* C₂NiV₂ (space group I4/mmm): DFT-r2SCAN density 6.36 g/cm³, energy above competing phases 41 meV/atom, cohesive energy 6.29 eV/atom, states at Fermi level 0.44 per eV per atom
* K14Co8O23 (space group C2/m): r2SCAN+U density 2.97 g/cm³, energy above competing phases 34 meV/atom
* Gd3Zr2B10 (space group P6/mmm): DFT-PBE density 7.35 g/cm³, cohesive energy 6.43 eV/atom, states at Fermi level 0.27 per eV per atom
* Ag2Cu7O8 (space group C2/m): DFT-r2SCAN density 6.74 g/cm³, energy above competing phases 51 meV/atom, cohesive energy 3.89 eV/atom, states at Fermi level 0.05 per eV per atom
* Fe₄Na₃O₈ (space group P-4): DFT-r2SCAN density 3.45 g/cm³, energy above competing phases 55 meV/atom, cohesive energy 4.65 eV/atom
* BBe₂LiO₄ (space group Pmn2₁): DFT-PBE density 2.89 g/cm³, energy above competing phases 11 meV/atom, cohesive energy 6.03 eV/atom
* ordered Hf₀.₅Zr₀.₅N (space group P6₃/mmc): DFT-r2SCAN density 10.45 g/cm³, cohesive energy 7.32 eV/atom, states at Fermi level 0.15 per eV per atom
* BaCsNb₂S₆ (space group Cm): DFT-PBEsol density 4.48 g/cm³, states at Fermi level 0.06 per eV per atom
* ordered Ba₀.₅Ca₀.₅Te₂ (space group P4/nbm): DFT-PBE density 5.37 g/cm³, energy above competing phases 33 meV/atom, cohesive energy 3.37 eV/atom
* F₆FeLi₂ (space group C2/m): r2SCAN+U density 3.42 g/cm³, energy above competing phases 18 meV/atom
* Br₃CsGa (space group Fm-3m): r2SCAN+rVV10 density 4.53 g/cm³, energy above competing phases 91 meV/atom, cohesive energy 2.98 eV/atom
* O₅V₂ (space group I4₁): DFT-PBE density 1.71 g/cm³, energy above competing phases -49 meV/atom, cohesive energy 6.08 eV/atom; vs expt.: O5V2 (Pmmn): cohesive energy = 5.56 eV per atom; O5V2 (rhombic, Pmmn): density = 3.357 g/cm³ (291 K)
* O₃PdZn (space group R-3): DFT-r2SCAN density 6.89 g/cm³, cohesive energy 3.76 eV/atom
* Li₂Mo₃N₂S₄ (space group Cm): r2SCAN+rVV10 density 4.93 g/cm³, cohesive energy 4.89 eV/atom
* Ba₂ClInS₃ (space group Amm2): r2SCAN+rVV10 density 4.19 g/cm³, cohesive energy 4.51 eV/atom
* La₂OsRuSi₂ (space group P-4m2): DFT-r2SCAN density 7.97 g/cm³, energy above competing phases -4 meV/atom, cohesive energy 6.05 eV/atom, states at Fermi level 0.72 per eV per atom
* BiMnO3 (space group R3): r2SCAN+U density 8.33 g/cm³, energy above competing phases 27 meV/atom, states at Fermi level 0.04 per eV per atom; vs expt.: BiMnO3 (perovskite): density = 8.43 g/cm³ (from unit-cell volume)
* Al₄Au₄Ba (space group I4/m): DFT-r2SCAN density 9.04 g/cm³, energy above competing phases 0 meV/atom, cohesive energy 3.98 eV/atom, states at Fermi level 0.18 per eV per atom
* BaBi₂CdNa₂ (space group Pmc2₁): r2SCAN+rVV10 density 6.09 g/cm³, energy above competing phases -19 meV/atom, cohesive energy 2.49 eV/atom, states at Fermi level 0.00 per eV per atom
* BEuGaS₄ (space group P2): DFT-r2SCAN density 4.15 g/cm³, energy above competing phases 136 meV/atom, cohesive energy 4.36 eV/atom
* K₃P₇ (space group P31m): DFT-r2SCAN density 1.72 g/cm³, energy above competing phases 129 meV/atom, cohesive energy 3.00 eV/atom
* Nb₂O₆Sr (space group P6₃/mcm): DFT-r2SCAN density 4.71 g/cm³, energy above competing phases 39 meV/atom, cohesive energy 6.62 eV/atom; vs expt.: Nb2O6Sr (monoclinic, P21/c): density = 5.11 g/cm³ (298 K)
* A15 SnV₃ (space group Pm-3n): DFT-PBE density 7.38 g/cm³, energy above competing phases -46 meV/atom, cohesive energy 4.89 eV/atom, states at Fermi level 1.72 per eV per atom
* Cs2CdTcCl6 (space group Fm-3m): DFT-r2SCAN density 3.91 g/cm³, energy above competing phases 128 meV/atom, cohesive energy 3.20 eV/atom